Formula & Space group & System & Method & Remark & Result \\
\hline
Ruddlesden-Popper HfO4Sr2 & - & holes & HSE06+SOC & - & highest power factor over relaxation time (300 K) 15 ×10¹⁰ W/(m K² s); highest power factor over relaxation time (600 K) 34 ×10¹⁰ W/(m K² s); highest power factor over relaxation time (900 K) 44 ×10¹⁰ W/(m K² s) \\
Fe3O14P4Sr & P21/c & - & r²SCAN+U & - & magnetic moment 0.0 μB per atom \\
N3VZn2 & Cmc21 & at 300 K & DFT (r2SCAN) & - & median free path (heat carriers) 290 nm; median speed (heat carriers) 3.3 km/s; median lifetime (heat carriers) 68 ps \\
glaserite-type Cs3Mo2NaO8 & - & - & DFT (r2SCAN) & - & strongest infrared line 822 cm-1; strongest infrared line's intensity 2608 km/mol; total infrared intensity 5402 km/mol; highest polar longitudinal frequency 930 cm-1 \\
Se2Te4W3 & P-6m2 & - & r²SCAN+rVV10 & has imaginary modes & most imaginary phonon frequency -8 cm-1; highest phonon frequency 293 cm-1; highest longitudinal phonon frequency at gamma 293 cm-1 \\
Sr2ZnF6 & Cmce & holes & HSE06+SOC & The holes are so heavy that they may hop rather than move in bands, which the calculation assumes & highest power factor over relaxation time (300 K) 21 ×10¹⁰ W/(m K² s); highest power factor over relaxation time (600 K) 25 ×10¹⁰ W/(m K² s); highest power factor over relaxation time (900 K) 27 ×10¹⁰ W/(m K² s) \\
Bi2CoO6Zn & R3 & - & r²SCAN+U & without LO-TO splitting & highest zone-center phonon 600 cm⁻¹ \\
cubic perovskite rubidium lead trichloride & Pm-3m & - & r²SCAN+SOC & - & undoped conductivity over relaxation time (600 K) 6.1e-05 ×10¹⁸ per Ω m s; undoped conductivity over relaxation time (900 K) 0.0033 ×10¹⁸ per Ω m s \\
Ag2F8Mg & P21/c & - & DFT (r2SCAN) & - & rms displacement at 298 K (F, a) 0.129 Å; rms displacement at 298 K (F, b) 0.152 Å; rms displacement at 298 K (F, c) 0.125 Å \\
Mg2PdSr & Cmcm & - & DFT (r2SCAN) & - & mean on site force constant (Sr) 51 N/m; mean on site force constant (Mg) 56 N/m; mean on site force constant (Pd) 55 N/m \\
α-Ga4GeO8 & C2/m & holes & r²SCAN+SOC & The holes are so heavy that they may hop rather than move in bands, which the calculation assumes & highest power factor over relaxation time (300 K) 8.4 ×10¹⁰ W/(m K² s); highest power factor over relaxation time (600 K) 13 ×10¹⁰ W/(m K² s); highest power factor over relaxation time (900 K) 17 ×10¹⁰ W/(m K² s) \\
Ba2InS5Sc & Cmc21 & - & DFT (r2SCAN) & - & refractive indices for light polarised (along a) 2.409; refractive indices for light polarised (along b) 2.333; refractive indices for light polarised (along c) 2.317 \\
Sr2Pd2In & C2/c & - & DFT (r2SCAN) & - & formation energy -0.7 eV per atom \\
Pb3ZrTi2O9 & Cm & electrons & r²SCAN+SOC & - & highest power factor over relaxation time (300 K) 13 ×10¹⁰ W/(m K² s); highest power factor over relaxation time (600 K) 23 ×10¹⁰ W/(m K² s); highest power factor over relaxation time (900 K) 31 ×10¹⁰ W/(m K² s) \\
TmPdAs & Pnma & - & r²SCAN+SOC & The undoped crystal's own electrons and holes change the coefficient by 10 μV/K or more up to 10¹⁹ per cm³ at 300 K, up to 10²⁰ at 600 K and up to 10²⁰ at 900 K, and the second set's often at heavier doping and lower temperature too. Those values, of which some even have their sign reversed, hang on the gap, and on giving electrons and holes the same relaxation time. r2SCAN usually makes a gap too narrow. In the DFT code and without spin-orbit coupling, HSE06 gives these bands no gap & undoped conductivity over relaxation time (300 K) 2.5 ×10¹⁸ per Ω m s; undoped conductivity over relaxation time (600 K) 7.2 ×10¹⁸ per Ω m s; undoped conductivity over relaxation time (900 K) 12 ×10¹⁸ per Ω m s \\
CuInGeSe4 & I-4 & electrons & HSE06+SOC & - & Seebeck coefficient at 900 K (doping 1e+18 per cm³) -454 μV/K; Seebeck coefficient at 900 K (doping 1e+19 per cm³) -267 μV/K; Seebeck coefficient at 900 K (doping 1e+20 per cm³) -146 μV/K \\
BaB4O7 & Pnma & holes & HSE06+SOC & - & Seebeck coefficient at 900 K (doping 1e+18 per cm³) 807 μV/K; Seebeck coefficient at 900 K (doping 1e+19 per cm³) 609 μV/K; Seebeck coefficient at 900 K (doping 1e+20 per cm³) 410 μV/K; Seebeck coefficient at 900 K (doping 1e+21 per cm³) 211 μV/K \\
chromium(VI) oxide (CrO3) & Ama2 & electrons & r²SCAN+SOC & The electrons are so heavy that they may hop rather than move in bands, which the calculation assumes & highest power factor over relaxation time (300 K) 16 ×10¹⁰ W/(m K² s); highest power factor over relaxation time (600 K) 20 ×10¹⁰ W/(m K² s); highest power factor over relaxation time (900 K) 21 ×10¹⁰ W/(m K² s) \\
Ga2GeN4Zn & I-42m & electrons & r²SCAN+SOC & - & highest power factor over relaxation time (300 K) 1.7 ×10¹⁰ W/(m K² s); highest power factor over relaxation time (600 K) 4.7 ×10¹⁰ W/(m K² s); highest power factor over relaxation time (900 K) 8.5 ×10¹⁰ W/(m K² s) \\
Al2As2Ba & P21/c & - & r²SCAN and r²SCAN+rVV10 & - & highest polar longitudinal frequency 384 cm-1 \\
BGa7N8 & Cm & - & DFT (r2SCAN) & - & mean on site force constant (Ga) 322 N/m; mean on site force constant (B) 238 N/m; mean on site force constant (N) 325 N/m \\
Y2Si3O3N4 & P-421m & - & DFT (r2SCAN) & signs depend on the cell's orientation & electrons' part of the Pockels coefficient (r41) 0.62 pm/V; electrons' part of the Pockels coefficient (r63) 0.61 pm/V \\
Cd4HgTe5 & R3m & - & r²SCAN+rVV10 & - & vibrational free energy (50 K) 15 meV/atom; vibrational free energy (100 K) 6 meV/atom; vibrational free energy (200 K) -28 meV/atom; vibrational free energy (298 K) -74 meV/atom; vibrational free energy (600 K) -259 meV/atom; vibrational free energy (1000 K) -564 meV/atom \\
CsCl-type cesium auride & Pm-3m & electrons & r²SCAN+SOC & - & Seebeck coefficient at 600 K (doping 1e+18 per cm³) -526 μV/K; Seebeck coefficient at 600 K (doping 1e+19 per cm³) -330 μV/K; Seebeck coefficient at 600 K (doping 1e+20 per cm³) -152 μV/K; Seebeck coefficient at 600 K (doping 1e+21 per cm³) -50 μV/K \\
FSbSrZn & P4/nmm & electrons & r²SCAN+SOC & The undoped crystal's own electrons and holes change the coefficient by 10 μV/K or more up to 10¹⁹ per cm³ at 300 K, up to 10¹⁹ at 600 K and up to 10²⁰ at 900 K, and the second set's often at heavier doping and lower temperature too. Those values hang on the gap, and on giving electrons and holes the same relaxation time. r2SCAN usually makes a gap too narrow. HSE06 gives these bands a gap of 0.35 eV & Seebeck coefficient at 900 K (doping 1e+18 per cm³) -18 μV/K; Seebeck coefficient at 900 K (doping 1e+19 per cm³) -27 μV/K; Seebeck coefficient at 900 K (doping 1e+20 per cm³) -72 μV/K \\
FeOCl-type zirconium nitride iodide & - & electrons & r²SCAN+SOC & - & highest power factor over relaxation time (300 K) 6.1 ×10¹⁰ W/(m K² s); highest power factor over relaxation time (600 K) 12 ×10¹⁰ W/(m K² s); highest power factor over relaxation time (900 K) 17 ×10¹⁰ W/(m K² s) \\
B3Cr5 & I4/mcm & at 600 K & DFT (r2SCAN) & metallic, and in good metals electrons carry most of the heat; the lattice part leaves out scattering by electrons, so may be too high & lattice thermal conductivity 24 W/(m K); isotopically pure lattice thermal conductivity 25 W/(m K); lattice thermal conductivity in 100 nm grains 14 W/(m K); lattice thermal diffusivity 5.7 mm²/s; isochoric heat capacity 4.21 MJ/(m³ K); heat capacity weighted anharmonic linewidth percent of frequency 0.80 \\
Ag6F12Pd & R-3 & - & DFT (r2SCAN) & - & mean phonon frequency 192 cm-1; Debye temperature of the mean phonon frequency 369 K; widest phonon gap 79 cm-1; zero point energy 35.7 meV/atom; isochoric specific heat at 298 K 0.439 J/(g K) \\
CuO2Rh & P63/mmc & at 300 K & DFT (r2SCAN) & - & frequency below which heat is carried in 100 nm grains (50%) 158 cm-1; frequency below which heat is carried in 100 nm grains (90%) 258 cm-1 \\
K2S2 & P-62m & - & r²SCAN+rVV10 & - & mean on site force constant (K) 38 N/m; mean on site force constant (S) 101 N/m \\
Ga2Mg2S2Se3 & P-3m1 & at 600 K & r²SCAN+rVV10 & - & lattice thermal conductivity 3.8 W/(m K); isotopically pure lattice thermal conductivity 3.9 W/(m K); lattice thermal conductivity in 100 nm grains 2.9 W/(m K); lattice thermal diffusivity 2.1 mm²/s; isochoric heat capacity 1.84 MJ/(m³ K); heat capacity weighted anharmonic linewidth percent of frequency 4.2 \\
CuSO4 & Pnma & - & DFT (r2SCAN) & - & rms displacement along one axis at 0 K (Cu) 0.045 Å; rms displacement along one axis at 0 K (S) 0.040 Å; rms displacement along one axis at 0 K (O) 0.060 Å \\